Calculated properties

| Compound | Case | Method | Remark | Result |
|---|---|---|---|---|
| 4H-SiC(0001), with one OH on each top Si atom | etch step (*C)3Si(OH) + HF(g) + HF(g) → (*C)2SiF(OH) + *CH + HF(g) (HF breaking the Si-C back bond, with a second HF as the proton's relay), 0.98 nm² cell | r2SCAN+rVV10 | on the hexagonally stacked one of this polytype's two terraces | change in outward dipole moment per cell after the reaction step and removal of any gaseous product, relative to the surface before the step -0.07 e Å |
| Si(111), with one H on each top Si atom | etch step (*Si)SiHCl2 → *SiCl + SiHCl(g) (SiHCl leaving), 1.15 nm² cell | r2SCAN+rVV10 | - | change in outward dipole moment per cell after the reaction step and removal of any gaseous product, relative to the surface before the step 0.03 e Å |
| α-quartz SiO2(0001) with a silanol number of 9.7 OH/nm² (all geminal) | etch step (*O)2SiF2 + Cl2(g) → (*O)SiClF2 + *OCl (Cl2 breaking the Si-O back bond), in-plane cell area of 1.44 nm² | r2SCAN+rVV10 | a ligand bridges two atoms, which the equation doesn't show | dipole change Δμ per cell along the outward surface normal (adsorbed-product state minus starting surface) 0.05 e Å |
| β-Si3N4(10-10) with 4.5 NH2 and 4.5 NH per nm² | reaction NH2* + aniline → NHPh* + NH3 (surface group's replacement), 1.32 nm² cell | r2SCAN+rVV10 | - | change in outward dipole moment per cell from the pre-reaction to the post-reaction surface (any gaseous product removed) -0.15 e Å |